DFT-PBE predicts that C2Si3O10 (C2) has a volume of 15 Å³/atom. PET-MAD-S 1.6 (machine-learned potential) predicts that Al4PAs3 (Pmm2) has a shear modulus (Hill average) of 41.73 GPa, a Young's modulus (Hill average) of 104.5 GPa, a Poisson's ratio (Hill average) of 0.252, a Vickers hardness (empirical estimate) of 6.302 GPa, a longitudinal speed of sound in a polycrystal of 6.103 km/s and a transverse speed of sound in a polycrystal of 3.512 km/s. DFT-PBE gives an isolated sheet of SnGeBi4Te8 a mean electron mass of 0.10 m_e. AM05 predicts that NiTi2 (Fm-3m) has an energy of formation of 0.1 eV/atom. Measurements on NiTi2 (Fd-3m) find a formation enthalpy of -83.68 kJ/mol (298 K). SevenNet-l3i5 (machine-learned potential) gives an isolated sheet of MnNiP2S6 (uniaxial ε = +1% along the shortest lattice translation) an energy relative to the unstrained cell of 0.421 meV/atom and a uniaxial stress, positive in tension of 0.454 N/m. RPBE gives ScAlN2 (P4/mmm) (ε_[100] = -1%, uniaxial) a volume of 10 Å³/atom. DFT-PBEsol gives Ni6BC2 (P-62m) a density of states within about 0.2 eV of the Fermi level of 0.475 states/eV per atom. MS2 gives Ag4AsCl (R-3m) a calculated band gap of 0.0 eV. PET-OMat-S (machine-learned potential) predicts that YScInN3 (P-3m1) (P-3m1 chemical order, 0% hetero-pairs) has an energy of formation of -1.1 eV/atom. MACE-MPA-0 (machine-learned potential) predicts that Sr2ZrMoO6 (P4/mmm) has a volume of 14 Å³/atom. DFT-PBE predicts that NaLaSn2O6 (Amm2) (remark: doubtful) has a hole mass (harmonic mean over directions) of 2.471 m_e. DFT-PBE predicts that Ti2GaAl (Cmmm) (-1.5% biaxial strain in the (100) plane) has a volume of 16 Å³/atom. DFT-PBE predicts that HgCdSeTe (Pmm2) has a lowest optical phonon at the zone centre (negative if imaginary) of 24.01 cm⁻¹. RPBE predicts that ScRu (Pm-3m) (fixed TiRu cell) has a density of states within about 0.2 eV of the Fermi level of 0.768 states/eV per atom and a mean Fermi velocity of 5.894 10⁵ m/s. DFT-PBE predicts that LiZr2NiIn (Cmmm) (-0.5% biaxial strain in the (001) plane) has a density of states within about 0.2 eV of the Fermi level of 0.848 states/eV per atom, an energy relative to the unstrained cell of 0.265 meV/atom and a mean in-plane stress, positive in tension of -0.399 GPa. DFT (LDA) predicts that La2Ti2O7 (Cmc21) has a hole mass (harmonic mean over directions) of 3.651 m_e. DFT-PBEsol gives Ba2CdHgO4 (Pmn2_1) an energy of formation of -1.7 eV/atom. DFT-PBE predicts that TmCr2B (P6_222) has a lattice constant a of 5.476 Å and a lattice constant c of 6.638 Å. optB86b-vdW gives Ga2TeSe (R3m) a volume of 28 Å³/atom. rSCAN gives Mg3ZnO4 (Imm2) (ε_[100] = +2%, uniaxial) a hole mass (harmonic mean over directions) of 1.974 m_e. PET-OMat-S (machine-learned potential) predicts that TaTi3Si4 (Pmmm) has a volume of 15 Å³/atom. DFT-PBE gives WTiSi2 (Pm) (ε_[100] = +1.6%, uniaxial) a density of states within about 0.4 eV of the Fermi level of 0.561 states/eV per atom. PBE+D3(BJ) predicts that Ga7P4As2Sb (Cm) has an energy of formation of -0.3 eV/atom. SevenNet-l3i5 (machine-learned potential) predicts that Ni2WSn (Fm-3m) has a lowest optical phonon at the zone centre (negative if imaginary) of 105.0 cm⁻¹.